DFT results

AgF$_{12}$In$_4$ (No. 139) by r2SCAN meta-GGA => electron occupation of the 2p subshell per fluorine atom 5.5, E$_F$-referenced center of mass of the occupied F 2p partial DOS -6.86 eV
CuLaOSe (No. 129) by r2SCAN meta-GGA => Pugh ratio (K/G) 2.47, speed of longitudinal sound waves 4.32 km s⁻¹, transverse wave speed c$_T$ 2.21 km s⁻¹, average speed of sound 2.48 km s⁻¹, Θ$_D$ 281 K, minimum phonon thermal conductivity 0.71 W m-1 K-1
AuRuSc$_2$ (No. 123) by r2SCAN meta-GGA => Drude plasma energy ħΩ_p 5.51 eV, rms band velocity at the Fermi level 6.33 ×10⁵ m/s, product of electrical resistivity ρ and carrier mean free path λ 10.9 ×10⁻¹⁶ Ω m², lowest plasma frequency ω$_p$ 5.13 eV, maximum Drude plasma frequency 5.69 eV, resistivity–mean free path product along the best axis 9.96 ×10⁻¹⁶ Ω m²
AlPd$_5$Te (No. 123) by r2SCAN meta-GGA => single-crystal elastic constant C11 182 GPa, single-crystal elastic constant C12 106 GPa, single-crystal elastic constant C13 131 GPa, single-crystal elastic constant C33 183 GPa, single-crystal elastic constant C44 65.5 GPa, single-crystal elastic constant C66 51.1 GPa
Ba$_2$MnPd$_3$Sb$_4$ (No. 115) by r2SCAN+rVV10 => highest spin moment in any atom-centred sphere 4.13 μB
AsK$_2$Pd$_3$ (No. 166) by r2SCAN meta-GGA => shortest Pd–As bond length 2.64 Å, K–K nearest-neighbor distance 3.00 Å
Al$_2$Pd$_3$Pt$_4$ (No. 12) by r2SCAN meta-GGA => single-crystal elastic constant C11 298 GPa, single-crystal elastic constant C12 198 GPa, single-crystal elastic constant C13 158 GPa, single-crystal elastic constant C22 246 GPa, single-crystal elastic constant C23 198 GPa, single-crystal elastic constant C33 305 GPa
Ti12GaAl3 (Pmmm) by r2SCAN meta-GGA => enthalpy of formation -0.3 eV atom⁻¹
CrGeRuV (No. 216) by r2SCAN meta-GGA => on-site magnetic moment m_V -0.98 μB, on-site magnetic moment m_Cr 1.83 μB, on-site magnetic moment m_Ru 0.15 μB
AgI$_3$O$_9$Pd (No. 2) by r2SCAN meta-GGA => m$_e$* 4.80 mₑ
Hf$_2$MoNi (No. 123) by r2SCAN meta-GGA => main component V$_{zz}$ of the EFG tensor at Hf 9.95 ×10²¹ V/m², EFG asymmetry (Hf) 0.00, unsigned quadrupole coupling constant (QCC) of Hf 811 MHz, highest NQR transition frequency for Hf 174 MHz, main component V$_{zz}$ of the EFG tensor at Mo 7.26 ×10²¹ V/m², EFG asymmetry (Mo) 0.00
Ag2MgSbSe4 (I-4) by r2SCAN+rVV10 => E$_F$-referenced center of mass of the occupied Se 4p partial DOS -3.27 eV
Ga$_2$LiNbO$_6$ (No. 15) by r2SCAN meta-GGA => average partial charge on lithium by Bader partitioning 0.91 e, average partial charge on gallium by Bader partitioning 1.96 e, average partial charge on niobium by Bader partitioning 2.90 e, average partial charge on oxygen by Bader partitioning -1.29 e
Mo$_2$SiV (No. 40) by r2SCAN meta-GGA => single-crystal elastic constant C11 479 GPa, single-crystal elastic constant C12 136 GPa, single-crystal elastic constant C13 136 GPa, single-crystal elastic constant C22 434 GPa, single-crystal elastic constant C23 173 GPa, single-crystal elastic constant C33 435 GPa
Au$_6$CaSi$_2$ (No. 123) by r2SCAN meta-GGA => Ca-3d N(E$_F$) per eV per Ca atom 0.24, Au-5d N(E$_F$) per eV per Au atom 0.085, Si-3p N(E$_F$) per eV per Si atom 0.32
Zr2Pt2Zn (P4/mbm) by r2SCAN meta-GGA => electron occupation of the 4d subshell per zirconium atom 3.1, E$_F$-referenced center of mass of the occupied Zr 4d partial DOS -2.72 eV, electron occupation of the 5d subshell per platinum atom 8.9, E$_F$-referenced center of mass of the occupied Pt 5d partial DOS -4.05 eV, electron occupation of the 3d subshell per zinc atom 10, E$_F$-referenced center of mass of the occupied Zn 3d partial DOS -7.13 eV
Mn5Sb (Cmmm) by r2SCAN meta-GGA => density of electronic states at ε$_F$ 0.65 per eV per atom
Ag$_3$Ba$_2$GaIn$_4$ (No. 115) by r2SCAN meta-GGA => shortest Ag–In bond length 2.81 Å, shortest In–Ga bond length 2.81 Å, shortest Ba–In bond length 3.65 Å
Li2SrSiO4 (P3121) by r2SCAN+SOC => SOC-induced valence-band spin splitting 0.00 meV, spin splitting of the conduction band 0.00 meV
Ni$_8$SbSi$_2$ (No. 12) by r2SCAN meta-GGA => bulk resistivity times mean free path along the axis where the product is largest 19.1 ×10⁻¹⁶ Ω m²
WIrZn (P4/nmm) by r2SCAN meta-GGA => Drude plasma energy ħΩ_p 5.02 eV, rms band velocity at the Fermi level 6.79 ×10⁵ m/s, product of electrical resistivity ρ and carrier mean free path λ 13.7 ×10⁻¹⁶ Ω m², lowest plasma frequency ω$_p$ 3.65 eV, maximum Drude plasma frequency 5.58 eV, resistivity–mean free path product along the best axis 11.0 ×10⁻¹⁶ Ω m²
Ti2CrAu (P4/mmm) by r2SCAN meta-GGA => Ti-3d N(E$_F$) per eV per Ti atom 0.87, Cr-3d N(E$_F$) per eV per Cr atom 0.74, Au-5d N(E$_F$) per eV per Au atom 0.17
Nb$_4$Ti$_4$Zn (No. 139) by r2SCAN meta-GGA => electron occupation of the 3d subshell per titanium atom 2.9, E$_F$-referenced center of mass of the occupied Ti 3d partial DOS -1.14 eV, electron occupation of the 4d subshell per niobium atom 4.5, E$_F$-referenced center of mass of the occupied Nb 4d partial DOS -1.58 eV, electron occupation of the 3d subshell per zinc atom 9.9, E$_F$-referenced center of mass of the occupied Zn 3d partial DOS -7.05 eV
Cr2Ni5Rh5 (C2/m) by r2SCAN meta-GGA => Cr-3d N(E$_F$) per eV per Cr atom 0.83, Ni-3d N(E$_F$) per eV per Ni atom 1.01, Rh-4d N(E$_F$) per eV per Rh atom 0.88
MgNiY (No. 189) by r2SCAN meta-GGA => ε′(633 nm) -6.8, imaginary part of the dielectric function at 633 nm 20
GaGeKS$_4$ (No. 4) by r2SCAN+rVV10 => average partial charge on potassium by Bader partitioning 0.86 e, average partial charge on gallium by Bader partitioning 1.31 e, average partial charge on germanium by Bader partitioning 1.44 e, average partial charge on sulfur by Bader partitioning -0.90 e
Cl$_6$CrGaIn$_2$ (No. 148) by HSE06 hybrid DFT => computed direct band gap 2.53 eV
AgSi$_2$Y (No. 63) by r2SCAN meta-GGA => single-crystal elastic constant C44 57.5 GPa, single-crystal elastic constant C55 49.4 GPa, single-crystal elastic constant C66 70.4 GPa
F$_4$HgK$_2$ (No. 43) by HSE06 hybrid DFT => computed direct band gap 4.60 eV, computed band gap with SOC 4.25 eV, computed lowest direct energy gap with spin–orbit effects 4.51 eV
Mn$_2$O$_{10}$P$_3$ (No. 11) by HSE06 hybrid DFT => max. abs. magnetic moment per Mn atom (within atomic spheres) 3.80 μB
HoCrO4Br (C2/m) by r2SCAN meta-GGA => electron effective mass at 19° from the c axis 2.9 mₑ, electron eff. mass (19° off the (100) normal) 6.2 mₑ, m$_e$* along b 9.5 mₑ
GaMgPt$_4$Sc$_2$ (No. 166) by r2SCAN meta-GGA => single-crystal elastic constant C11 199 GPa, single-crystal elastic constant C12 140 GPa, single-crystal elastic constant C13 114 GPa, single-crystal elastic constant C33 240 GPa, single-crystal elastic constant C44 14.1 GPa, single-crystal elastic constant C14 -20.4 GPa